With ωB97M-V//r2SCAN+rVV10, we obtain for the reaction O-SiMe2(NMe2)* + O → O-SiMe2(NMeCH2)* + OH (hydrogen abstraction by a radical; following O-H* + SiMe2(NMe2)2 → O-SiMe2(NMe2)* + HNMe2; the grafted Si is bonded to one O of the surface) on hydroxylated α-cristobalite SiO<sub>2</sub>(101) with 4.9 single silanols per nm² (in-plane supercell area 1.63 nm²) (remark: not checked against measurements) a reaction energy (from the separated reactants to the separated products) of -0.36 eV.
With rev-vdW-DF2 on r2SCAN+rVV10 geometries, we obtain for the reaction Si-O + H2 → Si-H + H-O of one molecule with one Si-O bond in OSG (SiCOH) with a Si-CH<sub>2</sub>-Si to Si-O-Si ratio of 1:3 (Si<sub>32</sub>C<sub>16</sub>O<sub>48</sub>H<sub>32</sub> cell) (lowest obtained in a survey of bonds of the same type) (remark: the same calculation in r2SCAN+rVV10 missed its lab check on reaction energies; the glass is a bond-switching model) a reaction energy (from the free gas and the empty glass, negative if favourable) of 0.74 eV.
Calculations on the elementary step Mo(cyclo[CCHCHCHCHCH])(ads) → Mo(ads) + cyclo[CCHCHCHCHCH](ads) on the Mo(110) surface with RPBE//rev-vdW-DF2 (remark: this method puts whole depositions too far uphill) yield a reaction energy (each species adsorbed separately) of 0.48 eV.
Calculations on the reaction CH2NH* → CH2N* + H* on Ru(10-11) with rev-vdW-DF2 (remark: not checked against measurements) yield a reaction energy (each species adsorbed separately) of -0.27 eV.
Calculations on SiI<sub>3</sub>CH<sub>2</sub>CHCH<sub>2</sub>(ads) → SiI<sub>2</sub>CH<sub>2</sub>CHCH<sub>2</sub>(ads) + I(ads) on NiSi(111) with mixed Ni/Si termination with optB88-vdW//rev-vdW-DF2 (remark: not checked against measurements) yield a reaction energy (each species adsorbed separately) of -1.64 eV.
Calculations on the reaction CH3CHCH2* → CH2CHCH2* + H* on Si-terminated PtSi(011) (axes b < a < c) with r2SCAN+rVV10//rev-vdW-DF2 (remark: not checked against measurements) yield a reaction energy (each species adsorbed separately) of -0.19 eV.
Calculations on the reaction O-H* + O-SiH3* → (O)2SiH2* + H2 (later ligand exchange; following O-H* + SiH3(NiPr2) → O-SiH3* + HNiPr2; the grafted Si is bonded to one O of the surface) on hydroxylated alpha-Al<sub>2</sub>O<sub>3</sub> (0001) surface with 15.3 bridging OH groups per square nanometre (in-plane supercell area 1.37 nm²) with RPBE//r2SCAN+rVV10 (remark: not checked against measurements) yield a reaction energy (to the separated products) of -0.43 eV, a reaction energy (to the adsorbed products, before desorption) of -0.41 eV and a desorption energy of the gaseous product of -0.02 eV.
Calculations on the reaction Ti(N(CH3)2)2(NH3)Cl2* → Ti(N(CH3)2)2Cl2* + NH3* on N/Ti-terminated TiN(100) with r2SCAN+rVV10//rev-vdW-DF2 (remark: this method puts whole depositions too far uphill) yield a reaction energy (each species adsorbed separately) of 0.07 eV.